DFT results

When the (11-20) O₂RbTm surface (space group R-3m) (slab thickness = 3.4 Å) is calculated with DFT-HSE06 (remark: doubtful), the calculated bandgap is 3.46 eV.